HSE06 on r2SCAN geometries run on amorphous In-Ga-Zn-O (In:Ga:Zn = 1:3:2), O atom (bonded to 1 In, 1 Ga and 1 Zn at 1.85 to 2.17 Å), defect-free, quenched sample 1 (remark: such values missed their lab check; a learned potential made the glass) finished: ¹⁷O quadrupole coupling constant (C_Q) = 6.30 MHz
r²SCAN run on P at a Σ3(110) twist GB in bcc Mo, one solute atom per 0.84 nm² (remark: not checked against measurements) finished: FS segregation energy with the solute in its most stable site on either fracture surface, substitutional site in bulk Mo as zero (negative = bound) = -2.46 eV
harmonic transition-state theory on r2SCAN+rVV10//rev-vdW-DF2 run on elementary step c-(CH₂CHCHCHCHCH)* → C₆H₆* + H* over Ir(211) (remark: the same calculation in rev-vdW-DF2 missed its lab check on barriers) finished: log10(k1/s⁻¹), forward step, T = 200 °C = 7.8, log10(k1/s⁻¹), forward step, T = 300 °C = 8.9, log10(k1/s⁻¹), forward step, T = 400 °C = 9.7, log10 of the reverse rate constant in s⁻¹ at 300 °C, per site at unit coverages = 2.4
rev-vdW-DF2//r2SCAN+rVV10 run on Si₀.₅Ge₀.₅(100)-(2×1):Cl surface (one Cl on each dimer atom) with 6.5 O per nm² then adsorbed, removal of one surface atom as SiCl(g), 1.23 nm² cell (remark: not checked against measurements; a rebuilt layer, which a real surface needn't reach; an upper bound; one random arrangement of the alloy) finished: removal energy at the easiest site found, with any ligands taken from the surface = 4.91 eV
B2GP-PLYP-D3(BJ)//ωB97X-D3(BJ) run on gas-phase dissociative electron attachment e⁻ + Si(OMe)(OEt) → Si(OMe) + OEt⁻ (remark: not checked against measurements) finished: thermochemical threshold at 0 K = 3.14 eV
collision theory for hard spheres 5 Å across run on NbF₅ + Al(N(CH₃)₂)3 → Nb(N(CH₃)₂)F₄ + Al(N(CH₃)₂)2F (ligand exchange, gas phase) (remark: not checked against measurements; no saddle was found, and the real rate may be far lower; the pair may be trapped as a complex) finished: upper bound on log10(k∞/cm³ molecule⁻¹ s⁻¹) at 100 °C = -9.6, upper bound on log10(k∞/cm³ molecule⁻¹ s⁻¹) at 200 °C = -9.6, upper bound on log10(k∞/cm³ molecule⁻¹ s⁻¹) at 300 °C = -9.5, upper bound on log10(k∞/cm³ molecule⁻¹ s⁻¹) at 400 °C = -9.5
GGA-PBEsol run on L12 scandium trialuminide, Mn replacing Al (remark: not checked against measurements) finished: dE_f/dε for uniaxial stress ∥ [100] (ε > 0 in tension, max. over orientations) = 10 meV/%
r2SCAN+rVV10 run on NH₂/H-terminated AlN(101̄0) (one NH₂ on each surface Al, one H on each surface N), band of the N-C stretch of CH3 bonded to N (the 3rd highest in wavenumber of 3 such; 2 modes per cell) at the reacting site after the step N-H* + Hf(NEtMe)4 → N-Hf(NEtMe)3* + HNEtMe, 0.9 nm² cell (remark: the product may have lower forms) finished: avg. bond length (stretching bonds) = 1.458 Å
r2SCAN+rVV10 run on rutile polymorph of TiO₂, (110) film strained 25% of the way to the lattice of RhO2, space group Ima2 (remark: not checked against measurements; its symmetry isn't settled) finished: O contribution to the valence band maximum = 0.98, Ti-projected weight of the conduction band edge = 0.97
PBE0-D3(BJ)//ωB97X-D3(BJ) run on gas-phase ion-pair formation e⁻ + Pt(acac) → Pt⁺ + acac⁻ + e⁻, acac: acetylacetonato (remark: not checked against measurements; includes a large, rough spin-orbit shift) finished: thermochemical threshold at 0 K = 9.15 eV
r²SCAN run on polar Pca2₁ Hf₀.₅Zr₀.₅O₂ with cation-site fractions of 12.5% In and 12.5% Ta, stress-free, one quasi-random Hf12Zr12In4Ta4O64 cell, uniform polarization reversal through the tetragonal structure (remark: the same calculation in r2SCAN+rVV10 missed its lab check; real films switch at far lower fields) finished: forward intrinsic coercive field (maximum-slope estimate from the switching path) = 12.0 MV/cm, backward intrinsic coercive field (maximum-slope estimate from the switching path) = 11.7 MV/cm
RPBE//rev-vdW-DF2 run on the reaction Ti(N(CH3)2)2N* → Ti(N(CH3)2)2* + N* on N/Ti-terminated TiN(100) (remark: this method puts whole depositions too far uphill) finished: ΔE_rxn (species adsorbed separately) = 2.96 eV
PBEsol on r2SCAN+rVV10 geometries run on Sr-site-substituted SrTiO₃ in the perovskite structure (7 Ca per 8 f.u.), one quasi-random cell, stress-free, space group Pm, pseudocubic axes a ≤ b ≤ c (remark: this method missed its lab check) finished: optical dielectric constant ε_opt (E ∥ a) = 6.29, high-frequency dielectric constant along b = 6.25, electronic (ion-clamped) permittivity along c = 6.27
r2SCAN+rVV10//rev-vdW-DF2 run on the reaction SiCl2I2* → SiCl2I* + I* on Ni-terminated δ-Ni2Si(100) (axes b < a < c) (remark: the same calculation in rev-vdW-DF2 missed its lab check; the barrier may be too low, as DFT didn't follow the whole path) finished: activation energy from the adsorbed reactant = 0.41 eV, TS energy vs. gas-phase reactant = -1.46 eV
PBE0-D3(BJ)//ωB97X-D3(BJ) run on SbO + Cl⁺ + 2e⁻ channel in the electron ionization of gas-phase SbOCl (remark: not checked against measurements) finished: thermochemical threshold at 0 K = 16.41 eV
RPBE//r2SCAN+rVV10 run on amorphous HfO2 with 6.7 F per nm², reaction HfCl2* + F* + SiCl4(g) → HfCl3* + SiFCl3(g) at a top Hf atom (originally bonded to 5 F and 1 O), 1.19 nm² cell (remark: not checked against measurements; a state may be metastable; one patch of a glass that a learned potential made; the surface is metastable, as it has a lower form) finished: energy of reaction for ligand uptake = -0.09 eV
r2SCAN-D4//ωB97X-D3(BJ) run on gas-phase dissociative electron attachment e⁻ + TiCpF2 → TiCpF + F⁻ (remark: not checked against measurements) finished: thermochemical threshold at 0 K = 2.98 eV
HSE06-D3(BJ)//r2SCAN+rVV10 run on amorphous Ta₂O₅ with 4.7 OH/nm², bis(ethylcyclopentadienyl)ruthenium adsorbed on a full inhibitor layer of aniline (bound by aniline + OH* → C6H6N* + H2O; 3.9 per nm²), less one molecule per cell,, 1.27 nm² cell (remark: not checked against measurements; crowded by its periodic images; one patch of a glass that a learned potential made; the slab has a lower form) finished: molecular ΔE_ads (negative for binding) = -0.80 eV
r²SCAN run on La₅Ru₃Al₂ (I2₁3), r2SCAN structure finished: average Fermi velocity = 2.58 ×10⁵ m/s
rev-vdW-DF2 run on the reaction RhCp(CO)2* + H* → Rh(CO)2* + CpH* on Rh(111) precovered with 5.1 H per nm², 1.57 nm² cell (remark: this method missed its lab check on clean surfaces' barriers; the clean surface's value is doubtful; only an estimate, as no saddle converged; the clean surface's cell may differ in width) finished: transition-state destabilisation relative to the clean surface, both energies referenced to the gas (positive = less stable) = 1.43 eV
G₀W₀@r2SCAN + r2SCAN relaxation energies run on rutile magnesium fluoride, Cl replacing F (remark: the host's gap may be too narrow; not converged with the cell's size; not checked against measurements) finished: donor level (0/+1) above Ev = 2.85 eV
PBEsol on HSE06 geometries run on Si4O5N2 on Si(001), interstitial H (charge -1; 1.4 Å into the Si from the interface; nearest its centre are H at 0.0 Å, Si at 1.6 Å and O at 2.3 Å) in a stack (remark: atoms' shifts narrowly missed their lab check; one small model of the interface) finished: initial-state contribution to the defect-induced O 1s binding-energy shift of an atom 3.5 Å from the defect's center = -0.49 eV, initial-state contribution to the defect-induced O 1s binding-energy shift of an atom 3.6 Å from the defect's center = -0.29 eV, initial-state ΔBE(N 1s) due to the defect (single atom, lower ΔBE of 2 site types 4.2 Å from defect center) = -0.46 eV, initial-state N 1s core-level shift (CLS) in binding energy due to the defect for a single atom at 4.2 Å from its centre (higher in value of 2 inequivalent sites there) = -0.33 eV
r2SCAN+rVV10 run on tetragonal (P42/nmc) Hf₀.₅Zr₀.₅O₂:In with In at a cation-site fraction of 12.5% and compensating V_O at an O-site fraction of 3.12%, stress-free, one quasi-random Hf14Zr14In4O62 cell (remark: the cell is held, and may deform if free) finished: ω_eff of the polar phonons = 181 cm⁻¹
harmonic transition-state theory on RPBE//rev-vdW-DF2 run on the reaction CHCC* → CH* + C2* on Co/Si-terminated CoSi2(110) finished: log10(k1/s⁻¹), forward step, T = 200 °C = -3.6, log10(k1/s⁻¹), forward step, T = 300 °C = -0.7, log10(k1/s⁻¹), forward step, T = 400 °C = 1.3, log10 of the reverse rate constant in s⁻¹ at 300 °C, per site at unit coverages = 2.9
r2SCAN+rVV10//rev-vdW-DF2 run on CH₂C* → CHC* + H* on Ru(101̄1) (remark: not checked against measurements) finished: ΔE_rxn (species adsorbed separately) = -0.41 eV
scalar-relativistic PBE0 run on single gas-phase pair of neutral Mg and Rb atoms, lowest electronic state found, classical scattering by the repulsive part of the potential, by centre-of-mass energy (remark: not checked against measurements) finished: momentum transfer cross-section σmt at a collision energy of 100 eV = 3.74 Å², momentum transfer cross-section σmt at a collision energy of 300 eV = 2.00 Å², momentum transfer cross-section σmt at a collision energy of 1000 eV = 0.972 Å², momentum transfer cross-section σmt at a collision energy of 3000 eV = 0.441 Å²
GGA-PBEsol run on amorphous SiO2 with 4.1 OH per nm², band of the rock of CH3 bonded to N (mixed with the bend of OH bonded to Si; umbrella of CH3 bonded to Si; the higher in wavenumber of 2 such; 2 modes per cell) at the reacting site after the step O-H* + SiMe3(NMe2) → O-SiMe2(NMe2)* + CH4, 1.5 nm² cell (remark: not checked against measurements; one small patch, and a learned potential made the glass; the product may have lower forms; rough, from few k-points) finished: total in-plane IR intensity per cell (both components added) = 730 km/mol
r²SCAN run on Si (Fd-3m), Fe on Si's site at the Lomer edge dislocation, Burgers vector 1/2⟨110⟩, line along ⟨110⟩, glide plane (001), core structure: 5/7 ring, one defect per 15.4 Å of line (remark: this method missed its lab check; the crystal between the cell's cores is strongly sheared) finished: segregation energy to the dislocation for charge state -1, sign chosen so that positive means attraction = 0.86 eV, segregation energy to the dislocation for charge state 0, sign chosen so that positive means attraction = 0.92 eV
PBE0-D3(BJ) run on gaseous ZrCl3(OiPr) finished: dipole moment = 3.90 D, HOMO level = -8.98 eV, theoretical HOMO-LUMO energy gap = 7.21 eV, E_ZPE = 267.3 kJ/mol, standard entropy S° at 298 K = 479 J/(mol K), harmonic vibrational frequency of the most intense IR band = 1171 cm⁻¹
optB88-vdW//rev-vdW-DF2 run on reaction Ti(Cp)* → Ti(cyclo[CCHCHCHCH])* + H* on Si-terminated TiSi(210) (axes b < c < a) (remark: this method puts whole depositions too far uphill) finished: ΔE_rxn (species adsorbed separately) = 0.31 eV
CCSD(T)//PBE0-D3(BJ) run on gas-phase reaction YBr2 → YBr + Br (remark: not checked against measurements) finished: enthalpy of bond dissociation at 298 K = 404.5 kJ/mol
r2SCAN + T-matrix run on indium gallium zinc oxide (R3m), Er replacing Ga, ordered model, neutral (remark: not checked against measurements; the real, disordered material conducts heat much less well) finished: resonance frequency for phonon scattering = 2.3 THz